DFT (r2SCAN) run on PdGe [No. 198] finished: crystal density = 9.46 g/cm³, decomposition energy (negative if stable) = 153 meV atom⁻¹, cohesive energy E_c = 4.25 eV/atom, density of states at the Fermi level = 0.25 per eV per atom
DFT-PBEsol run on LuRh₂Sn [No. 139] finished: heat of formation = -0.84 eV/atom
r2SCAN+rVV10, from the optical spectrum run on AcGaO [No. 141] finished: intraband plasma energy ħω_p = 3.77 eV
r2SCAN, of the electrons alone, at long wavelengths run on SbSeBr [No. 62] finished: linear birefringence = 0.710, index of refraction = 2.859